Calculated properties

Task: estimate the HSE06 at r2SCAN's lattice result for interstitial H next to interstitial O in HfO2 (Pca21) (charge -3, C1 symmetry).
Answer: length of the shortest H–Hf bond at the defect center in a supercell of 96 lattice sites with single-k-point sampling 1.917 Å and O–Hf separation averaged over 3 neighbours of the defect's oxygen atom (96-site supercell, single-k-point sampling) 2.059 Å